Simulation summary

r2SCAN ΔSCF on r2SCAN+rVV10 geometries run on TiN(111), with a full layer of NH in the places of the next N, surface Ti atom (bonded to 3 N, and to 2 F of the adsorbate; 1.0 Å above the adsorbate-free surface's top heavy atom) beside reacted F2 (split into 2 × F (on Ti)), coverage 1.08 per nm² (remark: its lab check passed, but had no case like this; an idealized termination; its calibration, in a metal, may not carry over; other products may be lower) finished: Ti 2p3/2 binding energy (referenced to the Fermi level, calibrated to one measured line) = 456.29 eV
LAK ΔSCF on r2SCAN geometries run on TiN(111)/orthorhombic Hf₀.₅Zr₀.₅O₂/TiN(111) stack, Ti atom (bonded to 5 N at 2.04 to 2.13 Å and 1 O at 2.24 Å; bonded to the added O; 2.3 Å into the electrode from the electrode's outer plane that the polarization points away from) at O on N's site (3.5 Å into the electrode from the electrode's outer plane that the polarization points towards) in a stack (remark: atoms' shifts narrowly missed their lab check; one small model of the interface; the stack's own moments are left out) finished: Ti 2p3/2 BE (vs. EF, calibrated to one measured line) = 454.91 eV, Ti 2p core-level shift (CLS) referenced to the mean binding energy within the electrode in the absence of the defect = -0.07 eV
PBEsol ΔSCF on r2SCAN+rVV10 geometries run on adsorbate-free Ti (0001) facet, surface Ti atom (bonded to 9 Ti, and to O and Ru of the adsorbate; 0.2 Å below the adsorbate-free surface's top heavy atom; one of 2 alike) beside reacted RuO4 (split into ORu (on Ti) and 3 × O (on Ti)), 0.84 nm⁻² coverage (remark: its lab check passed, but had no case like this; other products may be lower) finished: Ti 2p3/2 binding energy (referenced to the Fermi level, calibrated to one measured line) = 453.66 eV, Ti 2p3/2 chemical shift referenced to the substrate's own Ti 2p3/2 line = -0.07 eV
r2SCAN ΔSCF run on metal-insulator-metal stack (monoclinic HfO₂(001), Ti₃AlC(001) electrodes), Ti atom (bonded to 1 O at 2.15 Å, 1 C at 2.15 Å, 1 B at 2.23 Å and 2 Al at 2.78 to 2.88 Å; bonded to the added B; in the electrode's outer plane) at interstitial B (0.6 Å outside the electrode's outer plane) in a stack (remark: atoms' shifts narrowly missed their lab check; one small model of the interface; the stack's own moments are left out) finished: Ti 2p3/2 BE (vs. EF, calibrated to one measured line) = 454.46 eV, Ti 2p core-level shift (CLS) referenced to the mean binding energy within the electrode in the absence of the defect = 0.28 eV
PBEsol ΔSCF on r2SCAN+rVV10 geometries run on bare anatase TiO2(101), surface Ti atom (bonded to 5 O, and to S of the adsorbate; 0.8 Å below the adsorbate-free surface's top heavy atom) beside intact adsorbed BuSH, coverage 0.86 per nm² (remark: its lab check passed, but had no case like this; its calibration, in a metal, may not carry over; less sure for a transition metal in a compound) finished: Ti 2p3/2 binding energy (referenced to the vacuum level of the adsorbate-free surface, calibrated to one measured line) = 462.84 eV
r2SCAN ΔSCF on r2SCAN+rVV10 geometries run on pristine (001) facet of C54-type TiSi₂, surface Ti atom (bonded to 8 Si, and to Cl and W of the adsorbate; level with the adsorbate-free surface's top heavy atom; one of 2 alike) beside reacted WCl6 (split into Cl3W (on Si and Ti) and 3 × Cl (on Ti)), 0.64 nm⁻² coverage (remark: its lab check passed, but had no case like this; the thin slab distorts; the surface is metastable, as it has a lower form; its calibration, in a metal, may not carry over; other products may be lower) finished: Ti 2p3/2 binding energy (referenced to the Fermi level, calibrated to one measured line) = 453.99 eV